Calculated properties

Q: What does r2SCAN+rVV10 give for CsAg2NbBr8 [P-1]?
A: The electron effective mass mn* (density of states) is 1.3 m_e, the effective density of states in the conduction band at 300 K is 3.8e+19 per cm³, the energy difference between the first and second conduction bands is 0.23 eV, the effective mass of a hole (m*h) is 1.0 m_e, the hole DOS effective mass is 1.8 m_e and the VB effective density of states at 300 K is 6.1e+19 per cm³.

Q: What does r2SCAN give for Ca8La [I4/mmm]?
A: The magnetic moment is 0.00 μ_B/atom.

Q: What does r2SCAN+U give for rhombohedral Na3NiRh3O8 [R-3m, #166]?
A: The enthalpy of formation is -1.35 eV/atom.

Task: estimate the r2SCAN result for orthorhombic RbPdH2 [Cmcm, #63].
Answer: Im ε_inter at ħω = 0.5 eV 0.00, Im ε_inter at ħω = 0.75 eV 0.01, Im ε_inter at ħω = 1 eV 0.01, Im ε_inter at ħω = 1.25 eV 0.02, Im ε_inter at ħω = 1.5 eV 0.28 and Im ε_inter at ħω = 2 eV 1.6

Q: What does r2SCAN give for tetragonal Zr3Au4 [I4/mmm, #139]?
A: The closest Zr–Au contact distance is 2.89 Å.

Q: What does r2SCAN give for Zr2TiN3 [Immm]?
A: The Im ε_inter at ħω = 3 eV is 2.0 and the Im ε_inter at ħω = 5 eV is 5.7.

Q: What does r2SCAN+U give for rhombohedral Co2Ti3Nb(PO4)6 [R3, #146]?
A: The elastic tensor component C11 is 235 GPa, the elastic tensor component C12 is 110 GPa, the elastic tensor component C13 is 87.1 GPa, the elastic tensor component C33 is 167 GPa, the elastic tensor component C44 is 52.8 GPa and the elastic tensor component C14 is -5.6 GPa.

Q: What does r2SCAN give for orthorhombic Sr2NiZnGa2 [Ibam, #72]?
A: The Ga 4p PDOS per atom integrated over occupied states is 3.1 and the barycentre of the filled part of the Ga 4p band referenced to the Fermi energy is -1.92 eV.

Q: What does r2SCAN give for Ho2Fe17C3 [R-3m] (remark: metallic, and in good metals electrons carry most of the heat)?
A: The bulk/shear modulus ratio is 1.88, the speed of longitudinal sound waves is 5.75 km/s, the shear-wave speed cs is 3.21 km/s, the average sound velocity is 3.57 km/s, the TD is 459 K and the glass limit of κ_lat is 1.3 W m-1 K-1.

Task: estimate the HSE06 result for cubic Cs2CaPuI6 [Fm-3m, #225].
Answer: calculated Eg 1.61 eV

Q: What does HSE06 give for monoclinic AgSbSO2F6 [P2_1/c, #14]?
A: The calculated minimum direct band gap is 4.29 eV, the calculated band gap with SOC is 4.16 eV and the calculated smallest direct gap including spin–orbit coupling (SOC) is 4.16 eV.

Task: estimate the r2SCAN result for orthorhombic Y3Ru3Al [Cmcm, #63].
Answer: real part of the dielectric function at 633 nm -1.6 and dielectric loss factor ε″ at 633 nm wavelength 23

Q: What does r2SCAN give for Nb2MoIr [P4/mmm]?
A: The width of the hyperbolic region is 0.00 eV and the mean imaginary part of the interband dielectric function from 800 to 2500 nm is 55.

Q: What does r2SCAN give for rhombohedral MgZr(SO4)3 [R3c, #161]?
A: The closest S–O contact distance is 1.44 Å, the closest Mg–O contact distance is 2.04 Å and the closest Zr–O contact distance is 2.06 Å.

Task: estimate the r2SCAN result for Pd3Au2Sn2 [R-3m].
Answer: position of the reflectivity dip 610 nm and R at the reflectance dip 53 %

Q: What does r2SCAN+rVV10 give for triclinic C9H12N2O3 [P-1, #2]?
A: The volume is 8.4 Å3/atom.

Q: What does r2SCAN+rVV10 give for rhombohedral EuSn2I6 [R-3m, #166]?
A: The EFG Vzz (Eu) is -0.36 ×10²¹ V/m², the asymmetry parameter η of the Eu EFG tensor is 0.00, the magnitude of the Eu quadrupole coupling constant is 7.81 MHz, the highest Eu NQR frequency is 2.34 MHz, the EFG Vzz (Sn) is 0.95 ×10²¹ V/m² and the asymmetry parameter η of the Sn EFG tensor is 0.00.

Q: What does r2SCAN+rVV10 give for triclinic C13H9ClCu2N4 [P-1, #2]?
A: The mean Cu Bader volume is 16.8 Å3, the mean C Bader volume is 10.1 Å3, the mean N Bader volume is 12.4 Å3, the mean H Bader volume is 6.4 Å3 and the mean Cl Bader volume is 31.7 Å3.

Task: estimate the r2SCAN result for orthorhombic Pd2O3 [Cmmm, #65].
Answer: magnetisation μ0M 0.029 T and Fermi-level spin polarization -31 %

Q: What does r2SCAN give for tetragonal BaLa2Ag [P4mm, #99]?
A: The μ_Ba is 0.05 Bohr magnetons.

Task: estimate the HSE06 result for triclinic CHO [P-1, #2].
Answer: calculated minimum direct band gap 4.46 eV and calculated band gap with SOC 4.37 eV

Task: estimate the r2SCAN result for tetragonal Mg2ZnGa8 [P4/mmm, #123].
Answer: DOS at the Fermi level 0.32 per eV per atom

Task: estimate the r2SCAN result for cubic Sc4PdGa12 [Im-3m, #229].
Answer: mean Sc Bader volume 11.8 Å3, mean Pd Bader volume 19.9 Å3 and mean Ga Bader volume 18.5 Å3

Task: estimate the r2SCAN result for tetragonal MgGa2GeN4 [I-42m, #121].
Answer: electron effective mass mn* (density of states) 0.21 m_e, effective density of states in the conduction band at 300 K 2.4e+18 per cm³, energy difference between the first and second conduction bands 1.14 eV, effective mass of a hole (m*h) 1.1 m_e, hole DOS effective mass 1.9 m_e and VB effective density of states at 300 K 6.4e+19 per cm³

Q: What does r2SCAN give for triclinic Nd4PdO7 [P-1, #2]?
A: The elastic tensor component C11 is 225 GPa, the elastic tensor component C12 is 88.9 GPa, the elastic tensor component C13 is 118 GPa, the elastic tensor component C22 is 178 GPa, the elastic tensor component C23 is 111 GPa and the elastic tensor component C33 is 244 GPa.

Task: estimate the r2SCAN shifted to the HSE06 gap result for triclinic Na2Zn(SeO4)2·2H2O [P-1, #2].
Answer: RI at 589 nm (vibration direction 24° from a) 1.67, refractive index at 589 nm at 37° to the c axis 1.68 and real part of the refractive index at 589 nm with the electric field 43° off the b axis 1.69

Task: estimate the r2SCAN result for orthorhombic ScRh4Si2 [Pnma, #62].
Answer: elastic tensor component C11 311 GPa, elastic tensor component C12 164 GPa, elastic tensor component C13 179 GPa, elastic tensor component C22 327 GPa, elastic tensor component C23 166 GPa and elastic tensor component C33 298 GPa

Task: estimate the r2SCAN result for Ti5VCo6 [Immm] (remark: metallic, and in good metals electrons carry most of the heat).
Answer: bulk/shear modulus ratio 1.91, speed of longitudinal sound waves 6.47 km/s, shear-wave speed cs 3.59 km/s, average sound velocity 4.00 km/s, TD 505 K and glass limit of κ_lat 1.4 W m-1 K-1

Q: What does r2SCAN+rVV10 give for monoclinic C4H10CuN12 [P2_1/c, #14]?
A: The EFG Vzz (Cu) is -8.98 ×10²¹ V/m², the asymmetry parameter η of the Cu EFG tensor is 0.35, the magnitude of the Cu quadrupole coupling constant is 47.8 MHz and the highest Cu NQR frequency is 24.4 MHz.

Q: What does r2SCAN give for monoclinic Ba4Cu2O7 [P2_1/c, #14]?
A: The elastic tensor component C46 is -5.0 GPa.

Q: What does r2SCAN give for orthorhombic MgPd6Au5 [Cmmm, #65]?
A: The R at λ = 450 nm is 53 %, the R at λ = 550 nm is 60 %, the R at λ = 633 nm is 64 % and the R at λ = 650 nm is 65 %.

Task: estimate the r2SCAN+rVV10 result for La2ZnSnBi3 [P-4m2].
Answer: volume 29.8 Å3/atom